Calculated properties

r²SCAN predicts that K$_2$NaWF$_6$ (potassium sodium tungsten fluoride) (Fm$\bar{3}$m, #225) has a mass density of 4.32 g/cm3 and a cohesion energy of 4.37 eV atom⁻¹.